DFT results

r²SCAN+rVV10 predicts that Ruddlesden-Popper Sr4Ti3O10 with 2 La for Sr and 2 Sc for Ti in 2 formula units (lowest arrangement found, stress-free, space group P1, the ideal Ruddlesden-Popper cell's axes a ≤ b) (remark: not checked against measurements; the Ruddlesden-Popper cell can't hold tilts that may lower it; the cell is polar, so this may be a frozen ferroelectric's response; includes local shifts around the defects) has a P_ion (formal charges) of 1.0 μC/cm2.
r²SCAN+rVV10 gives perovskite BaZrO3 with 1 Zr replaced by Sc and 1 O by F in a supercell of 8 formula units (unstressed, most stable arrangement identified, Pm space group, pseudo-cubic notation with a ≤ b ≤ c) (remark: not checked against measurements; the cell is polar, so this may be a frozen ferroelectric's response; its symmetry isn't settled; includes local shifts around the defects) a P_ion (formal charges) of 1.9 μC/cm2.